DFT results

Task: estimate the DD-RSH-CAM result for Mo on Zn's site in MgZnO2 (Pmc21) (an ordered alloy) (remark: this charge state isn't settled).
Answer: d_NN(Mo–O) at q = +4 1.77 Å, Mo off-site displacement, q = +4 0.22 Å, d_NN(Mo–O) at q = +3 1.77 Å, Mo off-site displacement, q = +3 0.26 Å, d_NN(Mo–O) at q = +2 1.90 Å and Mo off-site displacement, q = +2 0.29 Å

Task: estimate the HSE06 result for Mo on the Pb site in Pb2ZrTiO6 (No. 160) (3a site, CN = 9 (O), d_avg = 2.77 Å) (remark: this charge state isn't settled).
Answer: d_NN(Mo–O) at q = -3 2.10 Å and Mo off-site displacement, q = -3 1.43 Å